How well do first-principles methods describe Co (Im-3m)?

Lattice constant a: calculated: PBEsol 2.765 Å; PBE 2.807 Å; LDA 2.731 Å; r2SCAN 2.801 Å | expt.: 2.827 Å (bcc); 2.82 Å (bcc)
Net moment: calculated: AM05 1.717 μB/atom; OFR2 1.81 μB/atom; r2SCAN 1.92 μB/atom; r2SCAN+rVV10 1.912 μB/atom; HSE06 2.049 μB/atom; LDA (VWN) 1.687 μB/atom; rev-vdW-DF2 1.684 μB/atom; PBE 1.753 μB/atom; LDA 1.648 μB/atom; PBEsol 1.723 μB/atom; WC+SOC 1.751 μB/atom; BLYP 1.709 μB/atom; RPBE 1.793 μB/atom; WC 1.724 μB/atom | expt.: 1.41 μB (saturation moment per atom, bcc)